Calculated properties

crystal & symmetry & theory & ρ × λ (worst axis) [×10⁻¹⁶ Ω m²] & spin polarisation of the current [%] \\
\hline
Fe3Pt13 & Amm2 & r²SCAN & 15.2 & 51 \\